When rhombohedral RbIBr2 (space group R-3m) is calculated with AM05 (remark: without LO-TO splitting), the highest Γ-point phonon frequency is 171 cm^-1.